DFT results

At the r2SCAN+rVV10 shifted to the HSE06 gap level, orthorhombic BaPuS3 [Pnma] shows a calculated offset of the absorption onset above the band gap of 0.28 eV, a direct absorption onset at α = 10 μm⁻¹ of 2.09 eV, a direct absorption coefficient at 589 nm of 12 per μm and a η_max of an ideal 0.5 μm thick solar cell (direct transitions only) of 22.3 %.
At the r²SCAN level, tetragonal Y2RuZn [P4/mmm] shows a lightness in the CIE L*a*b* color space of 77, a redness (a*) of -2, a colour coordinate b* of 9 and a CIE 1976 a,b chroma of 9.
According to r2SCAN+U, triclinic Ca2ZrMoO6 [P-1] has an average Bader charge of Ca of 1.61 e, an average Bader charge of Zr of 2.63 e, an average Bader charge of Mo of 2.36 e and an average Bader charge of O of -1.37 e.
According to r²SCAN, cubic PdCu2Au [Fm-3m] (remark: elastically unstable) has a calculated density of 13 g/cc.